With PBEsol+D3, we obtain for neutral antisite tellurium on the selenium sublattice (site 5 of 5) in Cd$_6$Se$_5$Te (P3m1) (36-atom cell, from the pure elements) (remark: doubtful: it includes the strain energy of another functional's geometry) an E$_{form}$ of 0.41 eV.

With PBEsol, we obtain for CGe$_4$Sn$_3$ (P-43m) an electronic DOS in a window of about ±0.4 eV centered on the Fermi energy of 0.365 states/eV per atom and an enthalpy of mixing ΔH$_{mix}$ from the P-43m end members Sn$_3$C$_5$ and Sn$_3$Ge$_5$ of 145.0 meV per atom.

Calculations on the (100) surface plane of Ag$_2$CuSn (Pmn2$_1$) (4.6 Å film) with PBEsol yield an electronic DOS in a window of about ±0.2 eV centered on the Fermi energy of 0.496 states/eV per atom.

Calculations on PNbS4 (I-4) with PBE yield a calculated bandgap of 0.00 eV.

With PBEsol, we obtain for the (11-20) surface plane of CdF$_4$Sr (R-3m) (7.9 Å film) a mean nearest-neighbour (NN) spacing of 2.301 Å, an extent of the slab's atomic coordinates along the surface normal of 6.067 Å and a smallest interatomic separation of 2.242 Å.

Experimentally, NaNbO3 (rhombic, Pbcm) has a formation enthalpy of -1325 kJ/mol (298 K). With r2SCAN, we obtain for N-phase sodium metaniobate (remark: doubtful: it includes the strain energy of another functional's geometry) an E$_{form}$ of -2.66 eV per atom.

With LDA, we obtain for Cu3TaSe3S (R3m) (remark: doubtful: it includes the strain energy of another functional's geometry) an enthalpy of mixing ΔH$_{mix}$ from the P-43m end members Cu$_3$TaS$_4$ and Cu$_3$TaSe$_4$ of -3.595 meV per atom.

Calculations on the (010) surface plane of ordered Hf$_{0.5}$Zr$_{0.5}$O$_2$ (P2$_1$/m) (7.1 Å film) with PBEsol yield an EA of 2.33 eV.

Calculations on the (001) surface of Hf2TaC3 (I4/mmm) (6.9 Å film) with MACE-MPA-0 (machine-learned potential) yield a surface formation energy of 2.08 J m-2.

Calculations on an atomically thin sheet of indium(II) telluride (P6$_3$/mmc) (3 layers) with PBE+D3(BJ) yield a cleavage energy of 0.30 J m-2.

With LDA, we obtain for the (100) surface plane of CGe$_2$Si (Pmn2$_1$) (4.6 Å film) an electronic DOS in a window of about ±0.2 eV centered on the Fermi energy of 0.445 states/eV per atom.

Calculations on AgIn (P4/mmm) with r2SCAN+rVV10 yield a calculated bandgap of 0.00 eV.

With PBEsol, we obtain for neutral antisite niobium on the cobalt sublattice in Co$_4$NbTi (F-43m) (24-atom cell) an electronic DOS in a window of about ±0.4 eV centered on the Fermi energy of 1.342 states/eV per atom.

When PbSe (halite, Fm-3m) is measured, the band gap is 0.26 eV (298 K). With HSE06@PBE, we obtain for lead monoselenide (Cmcm) a calculated bandgap of 1.13 eV.

With PBEsol, we obtain for the (010) surface plane of ordered Sn$_{0.5}$Ge$_{0.5}$O$_2$ (Cmmm) (6.6 Å film) an EA of 6.38 eV.

With LDA, we obtain for the (010) surface plane of Be$_3$SSe$_2$TeZn (Cm) (11.4 Å film) an EA of 4.38 eV.

Calculations on a (11-20) film of SrLa (about 12 Å thick) with revPBE yield an electronic DOS in a window of about ±0.2 eV centered on the Fermi energy of 1.897 states/eV per atom.

With WC, we obtain for an atomically thin sheet of GeIn$_2$Te$_4$ a WF of 5.20 eV.

Calculations on CSi$_7$ (P-43m) with GFN1-xTB (tight binding) yield a cell volume per atom of 18.9 Å³ per atom.

With MACE-MPA-0 (machine-learned potential), we obtain for Al substituting for Si in Be2SiGeAs4 (I-4) (1 in 5) a substitution energy E$_{sub}$ of -0.28 eV.

Calculations on a (100) film of NbWGe2Si2 (about 12 Å thick (on the ordered crystal's own axes)) with r2SCAN yield an electronic DOS in a window of about ±0.2 eV centered on the Fermi energy of 0.498 states/eV per atom.

Calculations on Cd substituting for Al (site 1 of 2) in ScInAl2O6 (R3) (1 in 8) with PBE yield a substitution energy E$_{sub}$ of 7.12 eV.

Calculations on the (100) surface plane of epsilon-dititanium nitride (9.9 Å film) with PBEsol (remark: doubtful: it includes the strain energy of another functional's geometry) yield a surface formation energy of 3.32 J m-2.

With rev-vdW-DF2, we obtain for the (001) surface plane of C$_3$HfTa$_2$ (I4/mmm) (6.7 Å film) (remark: doubtful: the k-mesh, or the interpolation on it, may be too coarse) an electronic DOS in a window of about ±0.2 eV centered on the Fermi energy of 0.236 states/eV per atom.

Calculations on titanium at the tantalum position (site 1 of 3) in N$_4$NbO$_4$Ta$_3$ (Cm) (1 in 12) with r2SCAN+rVV10 yield a net magnetic moment of the simulation cell (spin only) of 0.990 μB and a maximum local spin moment of 0.210 μB.

Calculations on a neutral Mo vacancy in MoNbS2Se2 (P3m1) (24-atom cell, from the pure elements) with PBEsol+D3(BJ)-ATM+SOC (remark: doubtful: it includes the strain energy of another functional's geometry) yield an E$_{form}$ of 5.64 eV.

Calculations on C$_2$NbSi (P3m1) with r2SCAN yield a cell length a of 3.206 Å and a unit-cell parameter c of 16.46 Å.

Calculations on an atomically thin sheet of BiI$_6$Sb with HSE06 yield a calculated bandgap of 2.94 eV.

Calculations on Al$_2$CTe (R3m) with HSEsol yield a calculated bandgap of 0.43 eV.

Calculations on Pd$_3$Rb$_2$Se$_4$ (Fddd) with revPBE yield a calculated bandgap of 0.95 eV.

Calculations on the (100) surface plane of K$_2$O$_7$Zn$_6$ (P4$_2$/mnm) (10.8 Å film) with MACE-MPA-0 (machine-learned potential) yield a surface formation energy of 0.56 J m-2.

Calculations on gallium at the niobium position in NbS$_3$TeW (P3m1) (1 in 4) with PBE+D3(BJ) yield a substitution energy E$_{sub}$ of 2.10 eV.